Relaxed structures from a DFT study of Sc at the Σ5 (001) twist grain boundary in fcc Cu

They can include metastable forms and reference structures, such as a clean host or a free molecule. Learned potentials proposed many of the starting structures, and made any amorphous part.

A periodic cell (Cu149Sc), relaxed in r2SCAN with the first 20 atoms held:
150
Lattice="5.6536 5.6536 0 -5.6536 5.6536 0 -2.8221 -0.5261 27.4167" pbc="T T T"
Cu 0.778 2.521 0.184
Cu -0.217 4.824 0.183
Cu -3.695 6.005 0.18
Cu 1.959 6.004 0.18
Cu -1.391 6.999 0.187
Cu 4.263 6.999 0.187
Cu 0.778 8.175 0.184
Cu -0.217 10.479 0.183
Cu -1.39 2.632 25.441
Cu -3.695 3.625 25.447
Cu -5.87 4.803 25.442
Cu -0.216 4.804 25.442
Cu -4.876 7.107 25.445
Cu 0.778 7.106 25.445
Cu -1.39 8.286 25.441
Cu -3.695 9.279 25.447
Cu -2.543 0.307 25.665
Cu -2.543 5.96 25.665
Cu -5.37 3.142 27.379
Cu 0.284 3.142 27.379
Cu -0.875 3.119 1.914
Cu -4.216 4.231 1.912
Cu 1.438 4.231 1.911
Cu -1.99 5.345 1.913
Cu 3.663 5.346 1.913
Cu -3.101 7.657 1.913
Cu 2.552 7.656 1.916
Cu -0.875 8.773 1.914
Cu 0.284 0.848 1.976
Cu 0.284 6.502 1.976
Cu -1.422 1.414 3.71
Cu 0.848 2.555 3.709
Cu -2.545 3.677 3.721
Cu 3.108 3.676 3.721
Cu -0.284 4.799 3.708
Cu -3.668 5.938 3.711
Cu 1.984 5.936 3.711
Cu -1.423 7.069 3.71
Cu 0.846 8.209 3.71
Cu -0.285 10.453 3.709
Cu 0.281 0.852 5.487
Cu -0.848 3.112 5.495
Cu -4.243 4.247 5.495
Cu 1.412 4.245 5.498
Cu -1.979 5.374 5.498
Cu 3.675 5.373 5.496
Cu 0.279 6.505 5.485
Cu -3.113 7.636 5.498
Cu 2.541 7.636 5.494
Cu -0.85 8.765 5.498
Cu -1.415 1.418 7.273
Cu 0.845 2.549 7.281
Cu -2.547 3.681 7.275
Cu -0.284 4.811 7.279
Cu -3.678 5.944 7.279
Cu 1.976 5.942 7.274
Cu -1.416 7.07 7.28
Cu 0.845 8.202 7.272
Cu -2.546 9.333 7.282
Cu -0.284 10.466 7.278
Cu -0.856 3.114 9.058
Cu -4.241 4.243 9.058
Cu 1.413 4.249 9.062
Cu -1.985 5.377 9.062
Cu 3.67 5.383 9.058
Cu -5.376 6.512 9.062
Cu 0.285 6.511 9.059
Cu -3.112 7.639 9.067
Cu 2.54 7.639 9.053
Cu -0.848 8.766 9.06
Cu 0.845 2.55 10.848
Cu -5.94 4.814 10.816
Cu -0.287 4.814 10.816
Cu -3.676 5.947 10.848
Cu -1.417 7.078 10.848
Cu -2.549 9.335 10.845
Cu -1.435 1.437 10.856
Cu -2.561 3.668 10.856
Cu 1.989 5.96 10.856
Cu 0.863 8.193 10.857
Cu -0.833 3.153 12.573
Cu -4.276 4.271 12.572
Cu 3.701 5.358 12.571
Cu 0.261 6.478 12.573
Cu -3.113 7.644 12.603
Cu 1.405 4.312 12.651
Cu -1.978 5.32 12.654
Cu -5.441 6.507 12.652
Cu -0.787 8.779 12.653
Cu -3.114 1.989 12.815
Cu 0.854 2.557 14.329
Cu -3.685 5.962 14.328
Cu -1.428 7.077 14.329
Cu -2.546 9.328 14.331
Cu -5.941 4.819 14.555
Cu -0.285 4.819 14.555
Cu -1.522 2.613 14.784
Cu -3.732 3.586 14.783
Cu 3.161 6.055 14.782
Cu 0.951 7.029 14.783
Sc -3.111 7.644 16.356
Cu -0.731 0.966 16.468
Cu -2.083 4.375 16.469
Cu 1.514 5.269 16.471
Cu 0.161 8.677 16.469
Cu -3.112 1.995 16.598
Cu 0.143 3.261 16.568
Cu -4.377 5.249 16.568
Cu -0.71 6.382 16.569
Cu -1.848 10.045 16.57
Cu -2.524 0.317 18.346
Cu -1.432 2.583 18.348
Cu -3.699 3.674 18.347
Cu 0.863 7.064 18.348
Cu 1.98 3.717 18.358
Cu -5.938 4.822 18.392
Cu -0.282 4.821 18.392
Cu -2.549 5.924 18.355
Cu -4.836 7.088 18.357
Cu -1.386 8.213 18.357
Cu -3.112 1.996 20.136
Cu -4.242 5.387 20.141
Cu -0.85 6.52 20.141
Cu -3.112 7.649 20.115
Cu -1.977 9.911 20.141
Cu -0.863 0.874 20.155
Cu -5.359 3.121 20.165
Cu 0.282 3.128 20.152
Cu -1.985 4.245 20.154
Cu 1.419 5.4 20.154
Cu -2.55 0.3 21.922
Cu -1.421 2.558 21.933
Cu -3.662 3.694 21.933
Cu -5.937 4.832 21.92
Cu -0.283 4.832 21.922
Cu -2.549 5.957 21.91
Cu -4.804 7.081 21.921
Cu 0.847 7.081 21.933
Cu -1.424 8.213 21.92
Cu -3.664 9.344 21.92
Cu -3.101 1.973 23.718
Cu -5.372 3.132 23.656
Cu 0.285 3.129 23.653
Cu -1.987 4.287 23.719
Cu -4.216 5.401 23.716
Cu 1.437 5.397 23.72
Cu -6.526 6.508 23.719
Cu -0.873 6.511 23.714
Cu -3.101 7.627 23.716
Cu -1.988 9.936 23.713

A periodic cell (Cu149Sc), relaxed in r2SCAN with the first 20 atoms held:
150
Lattice="5.6536 5.6536 0 -5.6536 5.6536 0 -2.8221 -0.5261 27.4167" pbc="T T T"
Cu 0.778 2.521 0.184
Cu -0.217 4.824 0.183
Cu -3.695 6.005 0.18
Cu 1.959 6.004 0.18
Cu -1.391 6.999 0.187
Cu 4.263 6.999 0.187
Cu 0.778 8.175 0.184
Cu -0.217 10.479 0.183
Cu -1.39 2.632 25.441
Cu -3.695 3.625 25.447
Cu -5.87 4.803 25.442
Cu -0.216 4.804 25.442
Cu -4.876 7.107 25.445
Cu 0.778 7.106 25.445
Cu -1.39 8.286 25.441
Cu -3.695 9.279 25.447
Cu -2.543 0.307 25.665
Cu -2.543 5.96 25.665
Cu -5.37 3.142 27.379
Cu 0.284 3.142 27.379
Cu -0.875 3.12 1.917
Cu -4.216 4.231 1.913
Cu 1.437 4.231 1.915
Cu -1.99 5.346 1.916
Cu 3.663 5.345 1.914
Cu -3.102 7.657 1.912
Cu 2.552 7.657 1.911
Cu -0.874 8.772 1.916
Cu 0.283 0.848 1.978
Cu 0.283 6.5 1.979
Cu -1.426 1.417 3.709
Cu 0.847 2.555 3.714
Cu -2.546 3.675 3.724
Cu 3.105 3.673 3.721
Cu -0.285 4.799 3.716
Cu -3.666 5.94 3.71
Cu 1.985 5.938 3.713
Cu -1.423 7.067 3.714
Cu 0.85 8.205 3.709
Cu -0.286 10.452 3.71
Cu 0.275 0.851 5.48
Cu -0.848 3.112 5.505
Cu -4.243 4.249 5.492
Cu 1.409 4.248 5.505
Cu -1.978 5.369 5.506
Cu 3.674 5.368 5.492
Cu 0.278 6.502 5.494
Cu -3.114 7.635 5.503
Cu 2.541 7.635 5.503
Cu -0.846 8.764 5.491
Cu -1.41 1.401 7.269
Cu 0.844 2.547 7.282
Cu -2.547 3.678 7.284
Cu -0.285 4.811 7.309
Cu -3.692 5.936 7.269
Cu 1.974 5.942 7.282
Cu -1.416 7.069 7.282
Cu 0.838 8.214 7.269
Cu -2.534 9.337 7.27
Cu -0.285 10.463 7.288
Cu -3.113 7.637 9.035
Cu 2.54 7.637 9.038
Cu -0.851 3.087 9.071
Cu -4.26 4.224 9.082
Cu 1.434 4.248 9.07
Cu -2.008 5.375 9.071
Cu 3.687 5.396 9.082
Cu -5.355 6.49 9.082
Cu 0.277 6.534 9.073
Cu -0.871 8.783 9.08
Cu -5.941 4.812 10.831
Cu 0.982 2.41 10.861
Cu -2.687 3.547 10.862
Cu 2.114 6.077 10.863
Cu -1.557 7.214 10.864
Cu -1.313 1.541 10.96
Cu -3.562 5.838 10.96
Cu 0.739 8.084 10.964
Cu -2.667 9.439 10.959
Sc -0.285 4.812 11.075
Cu -4.352 4.192 12.648
Cu 3.773 5.435 12.647
Cu -5.322 6.403 12.648
Cu -0.91 8.881 12.648
Cu -3.112 1.99 12.878
Cu -3.116 7.644 12.877
Cu 0.277 3.129 13.099
Cu -1.973 4.25 13.101
Cu 1.395 5.389 13.102
Cu -0.855 6.504 13.102
Cu -5.941 4.821 14.616
Cu -1.422 2.496 14.778
Cu 2.037 3.684 14.774
Cu -0.287 4.818 14.825
Cu -2.61 5.956 14.778
Cu 0.849 7.147 14.777
Cu -3.659 3.66 14.859
Cu 3.087 5.984 14.856
Cu -4.778 7.1 14.857
Cu -1.45 8.193 14.858
Cu -0.838 0.847 16.57
Cu -3.113 1.995 16.61
Cu 0.278 3.127 16.579
Cu -1.98 4.257 16.581
Cu -4.261 5.373 16.57
Cu 1.408 5.385 16.577
Cu -0.848 6.516 16.578
Cu -3.113 7.649 16.61
Cu 0.265 8.796 16.57
Cu -1.967 9.924 16.569
Cu -1.411 2.559 18.362
Cu -3.683 3.692 18.365
Cu 1.977 3.695 18.361
Cu -5.938 4.822 18.368
Cu -0.284 4.822 18.357
Cu -2.549 5.949 18.359
Cu 3.111 5.952 18.363
Cu -4.811 7.08 18.365
Cu 0.84 7.087 18.36
Cu -1.414 8.22 18.364
Cu -0.85 0.868 20.145
Cu -3.113 1.996 20.14
Cu 0.282 3.128 20.149
Cu -1.978 4.256 20.138
Cu -4.242 5.386 20.144
Cu 1.411 5.388 20.137
Cu -0.85 6.52 20.137
Cu -3.113 7.649 20.139
Cu -1.98 9.912 20.143
Cu -5.373 3.126 20.154
Cu -2.547 0.3 21.915
Cu -1.423 2.563 21.924
Cu -3.666 3.693 21.925
Cu -5.937 4.831 21.926
Cu -0.284 4.832 21.923
Cu -2.545 5.955 21.912
Cu -4.805 7.079 21.926
Cu 0.847 7.076 21.923
Cu -1.423 8.214 21.926
Cu -3.668 9.347 21.923
Cu -3.101 1.973 23.718
Cu -5.369 3.127 23.654
Cu 0.284 3.129 23.654
Cu -1.989 4.284 23.716
Cu -4.214 5.4 23.718
Cu 1.438 5.399 23.718
Cu -6.528 6.512 23.715
Cu -0.874 6.51 23.715
Cu -3.101 7.626 23.718
Cu -1.99 9.938 23.717

A periodic cell (Cu149Sc), relaxed in r2SCAN with the first 20 atoms held:
150
Lattice="5.6536 5.6536 0 -5.6536 5.6536 0 -2.8221 -0.5261 27.4167" pbc="T T T"
Cu 0.778 2.521 0.184
Cu -0.217 4.824 0.183
Cu -3.695 6.005 0.18
Cu 1.959 6.004 0.18
Cu -1.391 6.999 0.187
Cu 4.263 6.999 0.187
Cu 0.778 8.175 0.184
Cu -0.217 10.479 0.183
Cu -1.39 2.632 25.441
Cu -3.695 3.625 25.447
Cu -5.87 4.803 25.442
Cu -0.216 4.804 25.442
Cu -4.876 7.107 25.445
Cu 0.778 7.106 25.445
Cu -1.39 8.286 25.441
Cu -3.695 9.279 25.447
Cu -2.543 0.307 25.665
Cu -2.543 5.96 25.665
Cu -5.37 3.142 27.379
Cu 0.284 3.142 27.379
Cu -0.875 3.118 1.914
Cu -4.215 4.23 1.911
Cu 1.437 4.229 1.913
Cu -1.99 5.345 1.914
Cu 3.663 5.345 1.912
Cu -3.102 7.656 1.915
Cu 2.552 7.655 1.915
Cu -0.876 8.772 1.915
Cu 0.284 0.848 1.978
Cu 0.283 6.501 1.976
Cu -1.421 1.414 3.711
Cu 0.848 2.552 3.714
Cu -2.546 3.676 3.721
Cu 3.107 3.674 3.723
Cu -0.285 4.797 3.707
Cu -3.668 5.936 3.713
Cu 1.985 5.934 3.711
Cu -1.423 7.068 3.713
Cu 0.846 8.207 3.71
Cu -0.285 10.451 3.706
Cu 0.281 0.847 5.489
Cu -0.847 3.113 5.495
Cu -4.245 4.245 5.496
Cu 1.411 4.242 5.501
Cu -1.978 5.373 5.5
Cu 3.678 5.369 5.495
Cu 0.278 6.499 5.484
Cu -3.113 7.633 5.504
Cu 2.54 7.634 5.493
Cu -0.85 8.764 5.499
Cu -1.416 1.418 7.268
Cu 0.843 2.543 7.285
Cu -2.55 3.676 7.27
Cu -0.284 4.808 7.285
Cu -3.678 5.939 7.285
Cu 1.98 5.94 7.268
Cu -1.414 7.069 7.285
Cu 0.845 8.194 7.268
Cu -2.547 9.331 7.286
Cu -0.284 10.462 7.285
Cu -0.87 3.102 9.056
Cu -4.234 4.223 9.056
Cu 1.409 4.252 9.061
Cu -1.98 5.366 9.061
Cu 3.662 5.393 9.056
Cu -5.383 6.503 9.062
Cu 0.3 6.514 9.057
Cu -3.112 7.636 9.07
Cu 2.541 7.634 9.061
Cu -0.842 8.767 9.062
Cu 0.831 2.539 10.83
Cu -5.941 4.809 10.816
Cu -0.288 4.809 10.813
Cu -3.67 5.926 10.829
Cu -1.402 7.08 10.831
Cu -2.555 9.347 10.832
Cu -1.459 1.405 10.889
Cu -2.536 3.637 10.887
Cu 1.964 5.981 10.888
Cu 0.888 8.213 10.889
Cu -0.716 3.045 12.655
Cu -4.175 4.385 12.654
Cu 1.3 4.416 12.656
Cu -1.876 5.199 12.662
Cu 3.6 5.233 12.663
Cu -5.549 6.402 12.661
Cu 0.143 6.574 12.658
Cu -0.673 8.873 12.663
Cu -3.112 1.987 12.867
Sc -3.109 7.637 12.862
Cu -5.939 4.821 14.625
Cu -0.282 4.823 14.623
Cu -1.449 2.513 14.826
Cu -3.625 3.661 14.824
Cu 3.06 5.992 14.825
Cu 0.88 7.138 14.823
Cu 2.013 3.731 14.857
Cu -2.576 5.917 14.86
Cu -4.843 7.117 14.858
Cu -1.38 8.185 14.862
Cu -0.862 0.847 16.59
Cu -3.111 1.999 16.63
Cu 0.267 3.158 16.569
Cu -1.958 4.244 16.59
Cu -4.27 5.373 16.57
Cu 1.391 5.404 16.587
Cu -0.832 6.491 16.57
Cu -3.111 7.651 16.583
Cu 0.296 8.804 16.588
Cu -1.951 9.93 16.572
Cu -1.403 2.558 18.375
Cu -3.67 3.703 18.375
Cu 1.98 3.696 18.352
Cu -5.935 4.824 18.374
Cu -0.282 4.824 18.375
Cu 3.102 5.946 18.373
Cu -2.547 5.953 18.352
Cu -4.81 7.089 18.353
Cu 0.836 7.093 18.375
Cu -1.411 8.216 18.352
Cu -0.847 0.866 20.148
Cu -3.111 1.998 20.138
Cu -1.974 4.261 20.147
Cu -4.24 5.393 20.143
Cu 1.41 5.387 20.147
Cu -0.853 6.523 20.143
Cu -3.111 7.652 20.131
Cu -1.978 9.909 20.142
Cu -5.373 3.132 20.157
Cu 0.287 3.128 20.153
Cu -2.545 0.302 21.915
Cu -1.422 2.562 21.926
Cu -3.666 3.695 21.925
Cu -5.936 4.833 21.93
Cu -0.283 4.833 21.929
Cu -2.546 5.957 21.915
Cu -4.803 7.08 21.925
Cu 0.848 7.079 21.924
Cu -1.423 8.216 21.924
Cu -3.665 9.347 21.924
Cu -3.101 1.973 23.717
Cu -5.37 3.128 23.655
Cu 0.285 3.129 23.654
Cu -1.989 4.285 23.719
Cu -4.214 5.4 23.719
Cu 1.439 5.4 23.719
Cu -6.527 6.513 23.717
Cu -0.873 6.512 23.715
Cu -3.1 7.627 23.718
Cu -1.989 9.938 23.717

A periodic cell (Cu149Sc), relaxed in r2SCAN with the first 20 atoms held:
150
Lattice="5.6536 5.6536 0 -5.6536 5.6536 0 -2.8221 -0.5261 27.4167" pbc="T T T"
Cu 0.778 2.521 0.184
Cu -0.217 4.824 0.183
Cu -3.695 6.005 0.18
Cu 1.959 6.004 0.18
Cu -1.391 6.999 0.187
Cu 4.263 6.999 0.187
Cu 0.778 8.175 0.184
Cu -0.217 10.479 0.183
Cu -1.39 2.632 25.441
Cu -3.695 3.625 25.447
Cu -5.87 4.803 25.442
Cu -0.216 4.804 25.442
Cu -4.876 7.107 25.445
Cu 0.778 7.106 25.445
Cu -1.39 8.286 25.441
Cu -3.695 9.279 25.447
Cu -2.543 0.307 25.665
Cu -2.543 5.96 25.665
Cu -5.37 3.142 27.379
Cu 0.284 3.142 27.379
Cu -0.875 3.119 1.914
Cu -4.216 4.229 1.911
Cu 1.438 4.229 1.911
Cu -1.99 5.346 1.912
Cu 3.663 5.346 1.913
Cu -3.102 7.656 1.914
Cu 2.551 7.656 1.914
Cu -0.876 8.772 1.915
Cu 0.283 0.847 1.976
Cu 0.283 6.5 1.976
Cu -1.423 1.414 3.709
Cu 0.846 2.553 3.71
Cu -2.546 3.676 3.721
Cu 3.107 3.676 3.72
Cu -0.286 4.798 3.71
Cu -3.669 5.935 3.71
Cu 1.984 5.935 3.711
Cu -1.423 7.067 3.711
Cu 0.845 8.207 3.709
Cu -0.285 10.451 3.709
Cu 0.279 0.85 5.486
Cu -0.85 3.111 5.497
Cu -4.243 4.244 5.497
Cu 1.409 4.245 5.498
Cu -1.979 5.371 5.499
Cu 3.673 5.372 5.496
Cu 0.278 6.501 5.487
Cu -3.114 7.634 5.492
Cu 2.54 7.634 5.492
Cu -0.851 8.763 5.497
Cu -1.42 1.416 7.272
Cu 0.842 2.55 7.277
Cu -2.544 3.678 7.279
Cu -0.285 4.809 7.29
Cu -3.678 5.943 7.271
Cu 1.97 5.939 7.276
Cu -1.416 7.064 7.277
Cu 0.846 8.198 7.271
Cu -2.55 9.328 7.274
Cu -0.286 10.463 7.281
Cu -4.236 4.251 9.05
Cu 2.539 7.636 9.05
Cu -0.846 8.757 9.05
Cu -0.851 3.11 9.073
Cu 1.411 4.246 9.073
Cu -1.987 5.373 9.072
Cu 3.66 5.369 9.05
Cu -5.382 6.515 9.051
Cu 0.276 6.509 9.072
Cu -3.115 7.635 9.05
Cu -1.442 1.405 10.841
Cu -5.944 4.81 10.798
Cu -0.289 4.812 10.844
Cu -3.694 5.964 10.841
Cu 0.864 8.216 10.839
Cu -2.536 9.311 10.838
Cu 0.871 2.532 10.858
Cu -2.567 3.651 10.856
Cu 1.989 5.97 10.858
Cu -1.447 7.088 10.858
Cu -0.822 3.082 12.572
Cu -4.282 4.297 12.605
Cu 1.44 4.278 12.568
Cu -2.022 5.341 12.575
Cu 3.7 5.323 12.609
Cu -5.431 6.474 12.609
Cu 0.245 6.545 12.575
Cu -0.801 8.803 12.606
Cu -3.114 1.987 12.809
Cu -3.114 7.64 12.809
Cu -5.938 4.821 14.566
Sc -0.281 4.818 14.574
Cu -1.52 2.389 14.774
Cu 2.156 3.588 14.769
Cu -3.536 3.762 14.772
Cu 2.973 5.888 14.776
Cu -2.714 6.06 14.776
Cu -4.873 7.222 14.771
Cu 0.952 7.256 14.774
Cu -1.345 8.079 14.777
Cu -0.859 0.824 16.542
Cu -4.283 5.401 16.542
Cu 0.296 8.824 16.542
Cu -1.936 9.9 16.543
Cu -3.11 1.998 16.618
Cu 0.274 3.11 16.597
Cu -1.993 4.266 16.601
Cu 1.429 5.38 16.6
Cu -0.837 6.535 16.601
Cu -3.109 7.652 16.616
Cu -2.524 0.291 18.37
Cu -1.414 2.554 18.366
Cu -3.695 3.703 18.373
Cu 1.986 3.69 18.366
Cu -5.935 4.824 18.367
Cu -0.281 4.822 18.357
Cu -2.552 5.957 18.364
Cu -4.816 7.067 18.371
Cu 0.85 7.095 18.367
Cu -1.402 8.236 18.372
Cu -3.11 1.997 20.136
Cu 0.282 3.127 20.148
Cu -1.978 4.26 20.137
Cu 1.415 5.387 20.137
Cu -0.846 6.522 20.137
Cu -3.11 7.651 20.137
Cu -0.843 0.868 20.154
Cu -5.375 3.128 20.163
Cu -4.24 5.384 20.153
Cu -1.977 9.917 20.153
Cu -2.546 0.305 21.918
Cu -1.421 2.564 21.924
Cu -3.664 3.69 21.929
Cu -5.936 4.832 21.93
Cu -0.282 4.832 21.921
Cu -2.543 5.956 21.913
Cu -4.801 7.08 21.929
Cu 0.85 7.077 21.922
Cu -1.425 8.213 21.929
Cu -3.667 9.347 21.924
Cu -3.1 1.972 23.721
Cu -5.369 3.127 23.655
Cu 0.284 3.13 23.654
Cu -1.988 4.285 23.716
Cu -4.213 5.399 23.72
Cu 1.438 5.4 23.716
Cu -6.526 6.513 23.717
Cu -0.872 6.51 23.714
Cu -3.1 7.626 23.721
Cu -1.99 9.939 23.717

A periodic cell (Cu149Sc), relaxed in r2SCAN with the first 20 atoms held:
150
Lattice="5.6536 5.6536 0 -5.6536 5.6536 0 -2.8221 -0.5261 27.4167" pbc="T T T"
Cu 0.778 2.521 0.184
Cu -0.217 4.824 0.183
Cu -3.695 6.005 0.18
Cu 1.959 6.004 0.18
Cu -1.391 6.999 0.187
Cu 4.263 6.999 0.187
Cu 0.778 8.175 0.184
Cu -0.217 10.479 0.183
Cu -1.39 2.632 25.441
Cu -3.695 3.625 25.447
Cu -5.87 4.803 25.442
Cu -0.216 4.804 25.442
Cu -4.876 7.107 25.445
Cu 0.778 7.106 25.445
Cu -1.39 8.286 25.441
Cu -3.695 9.279 25.447
Cu -2.543 0.307 25.665
Cu -2.543 5.96 25.665
Cu -5.37 3.142 27.379
Cu 0.284 3.142 27.379
Cu -0.891 3.117 1.913
Cu -4.232 4.229 1.915
Cu 1.42 4.229 1.914
Cu -2.005 5.344 1.911
Cu 3.648 5.344 1.912
Cu -3.118 7.654 1.915
Cu 2.536 7.655 1.914
Cu -0.891 8.771 1.911
Cu 0.267 0.845 1.977
Cu 0.267 6.498 1.977
Cu -1.454 1.411 3.711
Cu 0.814 2.55 3.712
Cu -2.577 3.673 3.719
Cu 3.076 3.672 3.717
Cu -0.318 4.794 3.711
Cu -3.7 5.933 3.713
Cu 1.955 5.933 3.711
Cu -1.454 7.064 3.709
Cu 0.815 8.204 3.71
Cu -0.317 10.449 3.71
Cu 0.231 0.845 5.488
Cu -0.898 3.105 5.5
Cu -4.291 4.241 5.497
Cu 1.366 4.237 5.495
Cu -2.027 5.365 5.497
Cu 3.628 5.365 5.496
Cu 0.234 6.498 5.485
Cu -3.16 7.631 5.497
Cu 2.496 7.633 5.493
Cu -0.899 8.761 5.494
Cu -1.477 1.402 7.281
Cu 0.779 2.539 7.28
Cu -2.611 3.675 7.281
Cu 3.047 3.67 7.282
Cu -0.341 4.802 7.277
Cu -3.749 5.939 7.279
Cu 1.917 5.935 7.266
Cu -1.476 7.06 7.269
Cu 0.779 8.197 7.267
Cu -0.348 10.458 7.288
Cu -2.056 5.388 9.046
Cu 2.454 7.62 9.038
Cu -0.934 3.105 9.055
Cu -4.323 4.241 9.061
Cu 1.34 4.245 9.052
Cu 3.585 5.356 9.075
Cu -5.461 6.503 9.091
Cu 0.217 6.501 9.059
Cu -3.192 7.628 9.054
Cu -0.921 8.739 9.056
Cu 0.743 2.554 10.848
Cu -2.65 3.682 10.802
Cu -6.039 4.779 10.828
Cu -0.386 4.834 10.8
Cu -1.574 1.419 10.858
Cu 1.893 5.907 10.9
Cu -3.755 5.973 10.866
Cu -1.491 7.099 10.87
Cu 0.817 8.151 10.863
Cu -2.655 9.265 10.851
Cu -1.075 3.278 12.593
Cu -4.239 4.194 12.596
Cu 1.17 4.187 12.629
Cu -2.094 5.444 12.602
Cu -0.756 8.797 12.644
Cu 3.452 5.091 12.689
Cu 0.155 6.471 12.654
Sc -5.601 6.526 12.85
Cu -3.109 1.857 12.862
Cu -3.073 7.736 12.872
Cu -0.276 4.844 14.598
Cu -5.887 4.67 14.704
Cu -1.312 2.535 14.832
Cu -3.528 3.655 14.78
Cu 2.134 3.751 14.773
Cu -2.574 5.969 14.831
Cu 3.201 6.018 14.834
Cu 0.937 7.121 14.799
Cu -1.388 8.1 14.811
Cu -4.64 7.215 15.009
Cu 1.475 5.406 16.545
Cu -0.763 0.853 16.572
Cu -3.042 2.012 16.609
Cu 0.342 3.223 16.589
Cu -1.911 4.274 16.571
Cu -4.202 5.344 16.572
Cu -0.772 6.478 16.564
Cu 0.34 8.751 16.578
Cu -1.894 9.918 16.578
Cu -2.992 7.682 16.669
Cu -4.754 7.097 18.348
Cu -2.483 0.307 18.355
Cu -1.35 2.574 18.358
Cu -3.625 3.691 18.368
Cu 2.034 3.72 18.37
Cu -5.879 4.821 18.37
Cu -0.23 4.839 18.381
Cu -2.494 5.948 18.366
Cu 0.905 7.075 18.37
Cu -1.332 8.219 18.384
Cu -3.064 1.998 20.139
Cu -1.938 4.26 20.146
Cu -4.2 5.394 20.141
Cu -6.456 6.528 20.137
Cu -3.07 7.658 20.135
Cu -1.932 9.919 20.145
Cu -5.321 3.129 20.163
Cu 0.326 3.133 20.152
Cu 1.46 5.393 20.152
Cu -0.808 6.524 20.151
Cu -2.512 0.305 21.916
Cu -1.392 2.563 21.924
Cu -3.635 3.696 21.929
Cu -5.905 4.836 21.926
Cu -0.253 4.834 21.928
Cu -2.519 5.959 21.914
Cu -4.775 7.083 21.923
Cu 0.88 7.08 21.929
Cu -1.394 8.22 21.927
Cu -3.637 9.349 21.929
Cu -3.085 1.974 23.719
Cu -5.353 3.131 23.656
Cu 0.299 3.129 23.656
Cu -1.974 4.286 23.717
Cu -4.199 5.402 23.72
Cu 1.456 5.401 23.722
Cu -6.51 6.513 23.715
Cu -0.859 6.513 23.714
Cu -3.086 7.627 23.719
Cu -1.973 9.94 23.717
